| crystal | system | method | remark | result |
|---|---|---|---|---|
| otherwise H-saturated Ge(001)(2×1) | reaction H* + Br* → HBr(g) (recombinative desorption) at the two atoms of one dimer (Ge-H and Sn-Br), periodic surface cell, 2.56 nm² | r2SCAN+rVV10 | - | zero-point correction to ΔE$_{rxn}$, to the separated products -0.06 eV |
| non-crystalline SiBCN with 8 atom % H (represented by Si$_{28}$B$_{24}$N$_{54}$C$_{8}$H$_{10}$) | reaction B-C + HBr → B-Br + H-C of one molecule with one B-C bond, single representative site, B-C length 1.65 Å, attacked B coordination 2 N + 1 C, leaving C coordination 3 B + 1 Si, angles at C of 103, 113 and 117 deg to the bond | r2SCAN+rVV10 | the glass is a bond-switching model; this glass's gap and easiest reactions may be those of defects; the molecule splits at another bond first | zero-point energy correction to the reaction energy (relative to the free gas and the empty glass) 0.15 eV |
| GaN(0001) with F at three quarters of a monolayer relative to the top Ga layer | ligand transfer F* + Si(CH3)4 → CH3* + SiF(CH3)3, which hands CH3 to a top Ga atom (originally bonded to 3 N and 3 F), 1.40 nm^2 surface supercell | r2SCAN+rVV10 | other bonds change too; the polar slab has an unscreened field | zero-point energy correction to the reaction energy, from separated reactants to separated products -0.01 eV |
| HfSiO$_{4}$ with an amorphous structure | reaction Si-O + HCl → Si-Cl + H-O of one molecule with one Si-O bond, single site picked for low TS energy, d(Si–O) = 1.61 Å, attacked Si coordination 4 O, leaving O coordination 1 Si + 1 Hf, ∠Si–O–Hf = 109° | r2SCAN+rVV10 | a learned potential made the glass; other bonds change too; the molecule splits at another bond first; the attacked bond doesn't fully break | zero-point energy correction to the reaction energy (relative to the free gas and the empty glass) 0.14 eV |
| MgAl$_{2}$O$_{4}$ with an amorphous structure | reaction Al-O + HF → Al-F + H-O of one molecule with one Al-O bond, local geometry of one site picked for a low-energy final state: 1.75 Å bond from the attacked Al (4 O ligands) to the leaving O (bound to 2 Al and 1 Mg, angles to the bond 96° and 132°) | r2SCAN+rVV10 | a learned potential made the glass; other bonds change too; the molecule falls apart with no barrier; the attacked bond doesn't fully break; includes a lasting rearrangement of the glass | zero-point energy correction to the reaction energy (relative to the free gas and the empty glass) 0.11 eV |
| five-coordinate site of ScF$_{3}$(100) | ligand transfer F* + Al(C2H5)3 → C2H5* + AlF(C2H5)2, which hands C2H5 to a top Sc atom (originally bonded to 5 F), 1.62 nm^2 surface supercell | r2SCAN+rVV10 | the product has a lower form | zero-point energy correction to the reaction energy, from separated reactants to separated products -0.01 eV |
| silicon-rich hydrogenated amorphous silicon nitride (SiN:H) with 13% H (modelled as Si52N56H16) | reaction Si-Si + HCl → Si-Cl + H-Si of one molecule with one Si-Si bond, at one 2.28 Å bond picked as typical, with the attacked Si bonded to 2 N and 2 Si, and the leaving Si to 2 N and 2 Si at angles of 86°, 102° and 119° to the bond | r2SCAN+rVV10 | the glass is a bond-switching model; other bonds change too; the attacked bond doesn't fully break | zero-point energy correction to the reaction energy (relative to the free gas and the empty glass) 0.08 eV |
| hydroxylated hexagonal La2O3(0001), with 10.0 OH per nm² | reaction O-H* + O-Ti(NMe2)3* → (O)2Ti(NMe2)2* + HNMe2 (later ligand exchange; following O-H* + Ti(NMe2)4 → O-Ti(NMe2)3* + HNMe2; the grafted Ti is bonded to one O and one OH of the surface), 1.20 nm² cell | r2SCAN+rVV10 | other bonds change too | zero-point correction to ΔE$_{rxn}$, to the separated products 0.05 eV |
| MgSiO$_{3}$ with an amorphous structure | reaction Si-O + HCl → Si-Cl + H-O of one molecule with one Si-O bond, local geometry of one site picked for a low-energy final state: 1.62 Å bond from the attacked Si (4 O ligands) to the leaving O (bound to 1 Si and 2 Mg, angles to the bond 93° and 145°) | r2SCAN+rVV10 | a learned potential made the glass; other bonds change too; the molecule splits at another bond first | zero-point energy correction to the reaction energy (relative to the free gas and the empty glass) 0.17 eV |
| amorphous SiO2 with 4.1 Si-CH3 per nm² | etch step (*O)2Si(CH3)2 + HF(g) + NH3(g) → (*O)SiF(CH3)2 + *OH + NH3(g) (HF breaking the Si-O back bond, with NH3 as the proton's relay), at the Si that starts bonded to O at 1.64, O at 1.65, C at 1.84 and C at 1.85 Å, whose 1.64 Å bond breaks, 1.45 nm² cell | r2SCAN+rVV10 | may include the release of crowding strain; one patch of a glass that a learned potential made; one site of one small amorphous model | zero-point energy correction to the reaction energy from separated reactants to separated products 0.08 eV |
| bare Si$_{0.5}$Ge$_{0.5}$(100) in the p(2×2) buckled-dimer reconstruction | etch step F2(g) → F (on 1 Ge) + F (on 1 Si) (F2 breaking its F-F bond), supercell cross-section 1.22 nm² | r2SCAN+rVV10 | one random arrangement of the alloy | zero-point vibrational energy (ZPVE) contribution to the reaction energy from isolated reactants to product 0.07 eV |
| otherwise H-saturated Ge(110) | reaction Cl* + H* → HCl(g) (recombinative desorption) at two top atoms that face each other across a trough (Ge-Cl and Ge-H), periodic surface cell, 1.36 nm² | r2SCAN+rVV10 | - | zero-point correction to ΔE$_{rxn}$, to the separated products -0.06 eV |
| Ga$_{2}$O$_{3}$ with an amorphous structure | reaction Ga-O + HCl → Ga-Cl + H-O of one molecule with one Ga-O bond, one typical bond, r = 1.85 Å, θ(Ga–O–Ga) = 113°/130° to it, nearest neighbors of attacked Ga: 4 O, of leaving O: 3 Ga | r2SCAN+rVV10 | a learned potential made the glass; other bonds change too; the molecule falls apart with no barrier; the attacked bond doesn't fully break; includes a lasting rearrangement of the glass | zero-point energy correction to the reaction energy (relative to the free gas and the empty glass) 0.17 eV |
| bare InAs(110) | etch step (*AsF)(*F)2InF → the surface without it + InF3(g) (InF3 leaving; once the site has reacted with 3 F2), 1.57 nm² cell | r2SCAN+rVV10 | - | ZPVE correction to the reaction energy to the isolated products -0.03 eV |
| hydroxylated anatase TiO2(001), with 4.7 terminal OH per nm² | reaction O-H* + Ti(OtBu)4 → O-Ti(OtBu)3* + tBuOH (first ligand exchange), 1.28 nm² cell | r2SCAN+rVV10 | - | zero-point energy correction to the reaction energy from the separated reactants to the separated products 0.02 eV |
| unpassivated Co(0001) surface | reaction SiHMe3 → SiMe3* + H* (dissociative adsorption), periodic surface cell, 0.84 nm² | r2SCAN+rVV10 | - | zero-point correction to ΔE$_{rxn}$, from the separated reactants to the product -0.02 eV |
| F-covered Ti(0001) (7.6 F atoms per nm² on the terrace) | etch step *TiF2 + *F → TiF3(g) (the Ti is an adatom, and takes F from the terrace), 1.19 nm^2 surface supercell | r2SCAN+rVV10 | r2SCAN+rVV10's magnetism here may be an artefact; the open-shell product is less sure | ZPVE correction to the reaction energy to the isolated products -0.04 eV |
| Si(111) terminated with one Cl per outermost Si atom | etch step Br2(g) → 2 Br (near the surface, with no covalent bond to it), with none of the surface's bonds parted (the first reaction of Br2 near the Si-Si back bond of (*Si)3SiCl), 1.15 nm^2 surface supercell | r2SCAN+rVV10 | the path was followed in a higher electronic state | change in zero-point energy from the separated reactants to the product -0.01 eV |
| amorphous Al3O3N | reaction Al-O + HCl → Al-Cl + H-O of one molecule with one Al-O bond, at one 1.72 Å bond picked as typical, with the attacked Al bonded to 3 O and 1 N, and the leaving O to 3 Al at angles of 109° and 144° to the bond | r2SCAN+rVV10 | a learned potential made the glass; other bonds change too; the molecule falls apart with no barrier; the attacked bond doesn't fully break | zero-point energy correction to the reaction energy (relative to the free gas and the empty glass) 0.19 eV |
| amorphous Si$_{2}$N$_{2}$O surface bearing 1.7 NH$_{2}$ groups, 3.4 OH groups and 3.4 NH groups per square nanometer | etch step (*N)(*O)2SiF + HF(g) → (*N)(*O)SiF2 + *OH (HF breaking the Si-O back bond, with a neighbouring group of the surface as the proton's relay), at the Si initially bonded to F (1.59 Å), O (1.62 Å), O (1.62 Å) and N (1.70 Å), breaking its 1.62 Å bond, 1.18 nm² cell | r2SCAN+rVV10 | its edge-sharing tetrahedra may be unusually reactive; one patch of a glass that a learned potential made; one site of one small amorphous model; the surface is metastable, as it has a lower form | zero-point vibrational energy (ZPVE) contribution to the reaction energy from isolated reactants to product 0.09 eV |
| β-Si$_{3}$N$_{4}$(0001) (NH$_{2}$: 6.0/nm², NH: 6.0/nm²) | reaction N-SiH2(NHtBu)* + H → N-SiH2* + tBuNH2 (ligand's removal by a hydrogen atom; following N-H* + SiH2(NHtBu)2 → N-SiH2(NHtBu)* + tBuNH2; the grafted Si is bonded to one NH of the surface), slab area 1.50 nm² per cell | r2SCAN+rVV10 | - | zero-point energy correction to the reaction energy (separated reactants to separated products) 0.23 eV |